Simulation summary

According to GGA-PBEsol, triclinic ZnAl2Se3Te in P1, #1 has a mean electronic relative permittivity of 7.148 and a long-wavelength refractive index (mean over directions) of 2.674. At the MACE-MPA-0 (machine-learned potential) level, L12 trinickel aluminide (+1.6% equibiaxial strain in (001)) (remark: without LO-TO splitting) shows a highest zone-center phonon of 303 cm-1. According to HSE, GeSbSe3 in R3m has a density of states within about 0.2 eV of the Fermi level of 0.604 states/eV per atom. At the GGA-PBEsol level, monoclinic Na2SrI4 in C2/m, #12 shows a bulk modulus of 12 GPa. According to HSE, RbAsS2 in Cc has a mean distance from As to its 3 nearest neighbours of 2.270 Å. According to GGA-PBEsol, Ba3Sc2Cu2O5Se2 in I4/mmm has a lowest optical phonon at the zone centre (negative if imaginary) of 16.75 cm⁻¹, a mean electronic relative permittivity of 6.426 and a long-wavelength refractive index (mean over directions) of 2.535. According to GGA-PBEsol, hexagonal WV2B6 in P6/mmm, #191 has a formation energy of -0.59 eV/atom. At the PET-OMat-S (machine-learned potential) level, tetragonal ordered Ba0.8Ca0.2Te in I4/mmm, #139 shows a lowest optical phonon at the zone centre (negative if imaginary) of 25.54 cm⁻¹. At the GGA-PBEsol level, CuHf3N4 in Pm-3m shows a bulk modulus of 269 GPa. According to GGA-PBEsol, tetragonal Pt2IrCu3 in P4/mmm, #123 has a lowest optical phonon at the zone centre (negative if imaginary) of 63.27 cm⁻¹, a resistivity from phonons at 300 K (in the basal plane) of 13.05 μΩ cm, a resistivity from phonons at 300 K (along c) of 20.12 μΩ cm, an electron-phonon coupling constant λ of 0.420 and an electrons' mean free path at 300 K of 5.220 nm. At the r2SCAN+D4 level, rhombohedral SrGaB2O6 in R-3, #148 (+1% equibiaxial strain in (0001)) shows a calculated band gap of 0.00 eV. At the r²SCAN level, SrLaAg2Ge2 in P-3m1 shows a resistivity times mean free path, ρλ (along c) of 146.1 10⁻¹⁶ Ω m².